Simulation summary

Task: estimate the optB88-vdW result for germanium(II) sulfide in F$\bar{4}$3m.
Answer: formation enthalpy -0.14 eV per atom
Measurements on GeS (Pnma) find a formation enthalpy of -69 kJ/mol (298 K).